When neutral antisite Te on the Sn sublattice in a sheet of Sn2TeSe6 (27-atom cell) is calculated with DFT-HSE06, the height between the outermost atoms is 3.305 Å, the mean outward shift of the defect site's first shell of neighbours is 0.078 Å and the largest shift of a host atom is 0.143 Å. When a neutral Sn vacancy defect in a sheet of Cu2SnCl6 (36-atom cell) is calculated with DFT-r2SCAN, the height between the outermost atoms is 3.112 Å, the mean outward shift of the defect site's first shell of neighbours is 0.137 Å and the largest shift of a host atom is 0.775 Å. We ran DFT-r2SCAN on a neutral Al vacancy in a sheet of NaAlP2Se6 (40-atom cell) and found that its height between the outermost atoms is 3.671 Å, its mean outward shift of the defect site's first shell of neighbours is 0.112 Å and its largest shift of a host atom is 0.179 Å. When Pb substituting for Sb in a sheet of Sb2Te3 (25% Pb) is calculated with DFT-r2SCAN, the height between the outermost atoms is 7.686 Å, the mean distance from the doped site to its 6 nearest neighbours is 3.226 Å and the change in area per atom is -0.910 %. When a neutral Mn-on-Ca antisite in a sheet of Ca2MnBr6 (27-atom cell) is calculated with DFT-r2SCAN, the height between the outermost atoms is 3.171 Å, the mean outward shift of the defect site's first shell of neighbours is -0.164 Å and the largest shift of a host atom is 0.179 Å. When Ge on the As site in a sheet of AsP (25% Ge) is calculated with DFT-r2SCAN, the height between the outermost atoms is 1.534 Å, the mean distance from the doped site to its 3 nearest neighbours is 2.376 Å and the change in area per atom is 3.070 %. When neutral antisite Te on the Se sublattice (site 2 of 4) in a sheet of Hf2PtSe4Te2 (27-atom cell) is calculated with DFT-HSE06, the height between the outermost atoms is 3.738 Å, the mean outward shift of the defect site's first shell of neighbours is 0.019 Å and the largest shift of a host atom is 0.057 Å. We ran HSE06+D3 on a sheet of LuH2Br [R-3m] (1 layer) and found that its height between the outermost atoms is 6.935 Å and its lattice constant a is 3.651 Å. When a neutral Zr vacancy (next to 4 Se and 2 Te) in a sheet of Zr2Se3Te (24-atom cell) is calculated with DFT-r2SCAN, the height between the outermost atoms is 3.676 Å, the mean outward shift of the defect site's first shell of neighbours is -0.127 Å and the largest shift of a host atom is 1.848 Å. We ran r2SCAN+D3(BJ) on a sheet of Hf3VSe6Te2 [Pm] (2 layers) and found that its height between the outermost atoms is 10.16 Å and its mean spacing of the layers is 6.432 Å. We ran DFT-PBEsol on a neutral Sb vacancy (5-fold site) in a sheet of BiSb2GaSe6 (20-atom cell) and found that its height between the outermost atoms is 7.459 Å, its mean outward shift of the defect site's first shell of neighbours is -0.324 Å and its largest shift of a host atom is 1.225 Å. When neutral antisite Hf on the Te sublattice (site 5 of 5) in a sheet of HfTe5 (30-atom cell) is calculated with DFT-HSE06 (remark: doubtful: a label or description may not fit the structure that was computed), the height between the outermost atoms is 4.864 Å, the mean outward shift of the defect site's first shell of neighbours is -0.220 Å and the largest shift of a host atom is 2.126 Å. We ran DFT-r2SCAN on a neutral S vacancy defect in a sheet of Ta2CS2 (35-atom cell) and found that its height between the outermost atoms is 5.593 Å, its mean outward shift of the defect site's first shell of neighbours is 0.094 Å and its largest shift of a host atom is 0.100 Å. We ran DFT-r2SCAN on a neutral Ge-on-Te antisite in a sheet of GeTe (32-atom cell) and found that its height between the outermost atoms is 1.698 Å, its mean outward shift of the defect site's first shell of neighbours is 0.152 Å and its largest shift of a host atom is 0.153 Å. We ran DFT-r2SCAN on a neutral Ta-on-Mo antisite in a sheet of TaMoSe4 (36-atom cell) and found that its height between the outermost atoms is 3.389 Å, its mean outward shift of the defect site's first shell of neighbours is 0.030 Å and its largest shift of a host atom is 0.172 Å. We ran DFT-HSE06 on a neutral I vacancy defect in a sheet of YInI6 (32-atom cell) and found that its height between the outermost atoms is 3.934 Å, its mean outward shift of the defect site's first shell of neighbours is 0.419 Å and its largest shift of a host atom is 0.615 Å. We ran HSE06+D3 on a sheet of CoC4N2H8O4 [C2/m] (1 layer) and found that its height between the outermost atoms is 2.675 Å, its lattice constant a is 5.452 Å and its lattice constant b is 7.738 Å. We ran DFT-HSE06 on a neutral Sn vacancy defect in a sheet of SnPtS2Se2 (36-atom cell) and found that its height between the outermost atoms is 3.043 Å, its mean outward shift of the defect site's first shell of neighbours is -0.391 Å and its largest shift of a host atom is 2.188 Å. We ran DFT-r2SCAN on a neutral At-on-Cd antisite in a sheet of CdAt2 (36-atom cell) and found that its height between the outermost atoms is 3.850 Å, its mean outward shift of the defect site's first shell of neighbours is 0.336 Å and its largest shift of a host atom is 0.344 Å. When neutral antisite Se on the Te sublattice in a sheet of Hf3S2SeTe3 (36-atom cell) is calculated with DFT-r2SCAN, the height between the outermost atoms is 3.356 Å, the mean outward shift of the defect site's first shell of neighbours is -0.018 Å and the largest shift of a host atom is 0.048 Å. We ran DFT-PBEsol on a (100) film of Ca3Mg2Al7 (about 14 Å thick (on the ordered crystal's own axes), with Cd for the outermost Al) (remark: doubtful: a label or description may not fit the structure that was computed) and found that its height between the outermost atoms is 12.70 Å and its distance from a replaced site to the nearest atom of the rest of the film is 2.852 Å. When a (111) film of TaH2 (about 10 Å thick, with Cl for the outermost H) is calculated with DFT-PBEsol, the height between the outermost atoms is 11.35 Å and the distance from a replaced site to the nearest atom of the rest of the film is 2.534 Å. When a neutral S vacancy defect (next to 2 Mo and 1 V) in a sheet of VMoNbS6 (27-atom cell) is calculated with DFT-r2SCAN, the height between the outermost atoms is 3.200 Å, the mean outward shift of the defect site's first shell of neighbours is 0.208 Å and the largest shift of a host atom is 0.545 Å. We ran HSE06+D3 on a sheet of AuHS [Aem2] (2 layers) and found that its height between the outermost atoms is 9.009 Å and its mean spacing of the layers is 5.130 Å. When a (010) film of CdNiF4 (about 10 Å thick ({110} on the underlying tetragonal axes), with H for the outermost F) is calculated with DFT-PBEsol, the height between the outermost atoms is 8.729 Å and the distance from a replaced site to the nearest atom of the rest of the film is 1.781 Å. When a neutral Si vacancy defect (4-fold site) in a sheet of Si2Te3 (30-atom cell) is calculated with DFT-r2SCAN, the height between the outermost atoms is 3.627 Å, the mean outward shift of the defect site's first shell of neighbours is -0.453 Å and the largest shift of a host atom is 1.104 Å. We ran r2SCAN+rVV10 on a sheet of TlHCl2 [P2_1/m] (1 layer) and found that its height between the outermost atoms is 8.733 Å and its lattice constant a is 4.316 Å. We ran DFT-r2SCAN on Fe substituting for Mo (next to 2 S and 4 Se) in a sheet of NbMo3S4Se4 (11.1% Fe) and found that its height between the outermost atoms is 3.363 Å, its mean distance from the doped site to its 6 nearest neighbours is 2.372 Å and its change in area per atom is -1.362 %. We ran DFT-r2SCAN on a neutral Te vacancy (site 1 of 3) in a sheet of Hf2PtSe3Te3 (27-atom cell) and found that its height between the outermost atoms is 3.746 Å, its mean outward shift of the defect site's first shell of neighbours is 0.102 Å and its largest shift of a host atom is 0.516 Å. We ran DFT-r2SCAN on a neutral Ac vacancy in a sheet of AcPtI (24-atom cell) and found that its height between the outermost atoms is 8.377 Å, its mean outward shift of the defect site's first shell of neighbours is -0.057 Å and its largest shift of a host atom is 0.359 Å. We ran DFT-r2SCAN on a neutral P vacancy defect in a sheet of SiP (64-atom cell) and found that its height between the outermost atoms is 4.458 Å, its mean outward shift of the defect site's first shell of neighbours is -0.193 Å and its largest shift of a host atom is 0.487 Å. We ran DFT-r2SCAN on neutral antisite In on the Si sublattice in a sheet of InSiTe3 (30-atom cell) and found that its height between the outermost atoms is 3.923 Å, its mean outward shift of the defect site's first shell of neighbours is 0.222 Å and its largest shift of a host atom is 0.308 Å.